Calculated properties

formula	symmetry	method	volume [Å³ per atom]
CoF₇Na₂Sc	C2/m	PBE+U	13.9